| Compound | Space group | Method | Remark | Computed lowest direct bandgap [eV] |
|---|---|---|---|---|
| BaSb | P-62m | LDA | doubtful: the gap is so narrow that the bands may be crossed or inverted | 0.482 |